Task: estimate the PBE0-D3(BJ) on r2SCAN+rVV10 geometries result for the reaction W-O + H2S → W-SH + H-O of one molecule with one W-O bond in non-crystalline WO₃ (single typical site: bond length 1.81 Å, W under attack with 4 O neighbors, departing O with 2 W neighbors and a bond angle of 124°) (remark: a learned potential made the glass; its cells are open ones, with large voids; the attacked bond doesn't fully break).
Answer: calculated Eg (Γ point, TS) 3.45 eV and calculated band gap Eg of the simulation cell (Γ point, product) 3.06 eV

Q: What does PBE0-D3(BJ) on r2SCAN+rVV10 geometries give for the reaction Al-N + H2S → Al-SH + H-N of one molecule with one Al-N bond in non-crystalline AlN (one representative bond of length 1.9 Å between the attacked Al (bound to 4 N) and the departing N (bound to 4 Al, at 112°, 116° and 121° to the bond)) (remark: a learned potential made the glass; the molecule falls apart with no barrier; the attacked bond doesn't fully break)?
A: The calculated band gap Eg of the simulation cell (Γ point, product) is 3.60 eV.

Q: What does PBE0-D3(BJ) on r2SCAN+rVV10 geometries give for the reaction Si-O + H2O → Si-OH + H-O of one molecule with one Si-O bond in non-crystalline TiSi₂O₆ (for one 1.66 Å Si–O bond chosen for a low-energy transition state, attacked Si bonded to 4 O, leaving O bonded to 1 Si and 1 Ti with a bond angle of 142°) (remark: a learned potential made the glass)?
A: The calculated Eg (Γ point, unreacted cell without the molecule) is 5.79 eV, the calculated cell bandgap at the Γ point with the molecule adjacent, prior to reaction is 5.77 eV, the calculated Eg (Γ point, TS) is 5.63 eV and the calculated band gap Eg of the simulation cell (Γ point, product) is 5.84 eV.

Task: estimate the PBE0-D3(BJ) on r2SCAN+rVV10 geometries result for the reaction In-O + H2S → In-SH + H-O of one molecule with one In-O bond in non-crystalline In₂O₃ (one scissile bond of 2.12 Å selected for a low-lying transition state, with 6 O around the target In and 3 In around the leaving O, whose other bonds are at 93° and 102° to it) (remark: a learned potential made the glass).
Answer: calculated Eg (Γ point, unreacted cell without the molecule) 2.91 eV

Task: estimate the PBE0-D3(BJ) on r2SCAN+rVV10 geometries result for the reaction Si-O + H2S → Si-SH + H-O of one molecule with one Si-O bond in non-crystalline SiO₂ with 1 mol of OH per 6 mol of Si (simulation cell Si₃₆O₇₅H₆) (scissile bond of 1.61 Å chosen to give a low-energy product, attacked Si center 4-fold coordinated by O, departing O 2-fold by Si with a bond angle of 141°) (remark: the glass is a bond-switching model).
Answer: calculated Eg (Γ point, unreacted cell without the molecule) 8.18 eV, calculated cell bandgap at the Γ point with the molecule adjacent, prior to reaction 5.93 eV, calculated Eg (Γ point, TS) 7.20 eV and calculated band gap Eg of the simulation cell (Γ point, product) 6.51 eV

Task: estimate the PBE0-D3(BJ) on r2SCAN+rVV10 geometries result for the reaction La-O + HBr → La-Br + H-O of one molecule with one La-O bond in amorphous LaAlO3 (at one 2.36 Å bond picked as typical, with the attacked La bonded to 8 O, and the leaving O to 4 La at angles of 106°, 106° and 112° to the bond) (remark: a learned potential made the glass; the molecule falls apart with no barrier; the attacked bond doesn't fully break).
Answer: calculated band gap Eg of the simulation cell (Γ point, product) 5.72 eV

Q: What does PBE0-D3(BJ) on r2SCAN+rVV10 geometries give for the reaction Ga-O + HBr → Ga-Br + H-O of one molecule with one Ga-O bond in non-crystalline InGaZnO₄ (typical 1.89 Å bond, attacked Ga [5 O], leaving O [2 Ga, 1 Zn, 1 In, 97°, 99° and 136° to the bond]) (remark: a learned potential made the glass)?
A: The calculated Eg (Γ point, unreacted cell without the molecule) is 3.24 eV.

Q: What does PBE0-D3(BJ) on r2SCAN+rVV10 geometries give for the reaction La-O + HCl → La-Cl + H-O of one molecule with one La-O bond in non-crystalline La₂Si₂O₇ (one representative bond of length 2.46 Å between the attacked La (bound to 6 O) and the departing O (bound to 1 Si and 2 La, at 120° and 132° to the bond)) (remark: a learned potential made the glass)?
A: The calculated Eg (Γ point, unreacted cell without the molecule) is 6.68 eV.

Task: estimate the PBE0-D3(BJ) on r2SCAN+rVV10 geometries result for the reaction Si-O + HBr → Si-Br + H-O of one molecule with one Si-O bond in Si₃₀C₁₀O₅₅H₃₀ model of organosilicate glass (SiCOH) with a methyl-to-silicon ratio of 1:3 (single typical site: bond length 1.63 Å, Si under attack with 3 O and 1 C neighbors, departing O with 2 Si neighbors and a bond angle of 144°) (remark: the glass is a bond-switching model; the attacked bond doesn't fully break; a higher saddle may lie on the way).
Answer: calculated Eg (Γ point, TS) 5.82 eV

Task: estimate the PBE0-D3(BJ) on r2SCAN+rVV10 geometries result for the reaction Si-N + HBr → Si-Br + H-N of one molecule with one Si-N bond in SiOCN (amorphous, 11 at% H, model formula Si₄₀O₄₀N₁₈C₁₀H₁₄) (one 1.69 Å bond picked for low TS energy, with 2 O and 2 N on the attacked Si and 1 H and 2 Si on the leaving N, whose other bonds make 117° and 135° with the reacting bond) (remark: the glass is a bond-switching model).
Answer: calculated Eg (Γ point, unreacted cell without the molecule) 6.04 eV and calculated cell bandgap at the Γ point with the molecule adjacent, prior to reaction 6.03 eV

Task: estimate the PBE0-D3(BJ) on r2SCAN+rVV10 geometries result for the reaction Si-O + HCl → Si-Cl + H-O of one molecule with one Si-O bond in non-crystalline HfSiO₄ (for one 1.61 Å Si–O bond chosen for a low-energy transition state, attacked Si bonded to 4 O, leaving O bonded to 1 Si and 1 Hf with a bond angle of 109°) (remark: a learned potential made the glass; the molecule splits at another bond first; the attacked bond doesn't fully break).
Answer: calculated band gap Eg of the simulation cell (Γ point, product) 6.87 eV

Q: What does PBE0-D3(BJ) on r2SCAN+rVV10 geometries give for the reaction Si-N + HCl → Si-Cl + H-N of one molecule with one Si-N bond in non-crystalline Hf₂Si₂O₅N₂ (single bond of length 1.75 Å chosen for a low saddle-point energy, nearest neighbours 2 O and 2 N for the attacked Si and 3 Si for the leaving N, angles to the bond at the latter 110° and 120°) (remark: a learned potential made the glass)?
A: The calculated Eg (Γ point, unreacted cell without the molecule) is 4.96 eV and the calculated cell bandgap at the Γ point with the molecule adjacent, prior to reaction is 4.98 eV.